First-principles data

The (0001) surface of Ba3Ga5 (space group P63/mmc) was studied in DFT (r2SCAN), where its γ_surf equals 0.46 J/m2. the Sn3Te2Se (10-13) surface (space group P-3m1) was studied in r²SCAN+rVV10 (remark: perhaps lowered by a distortion), where its γ_surf equals 0.34 J/m2.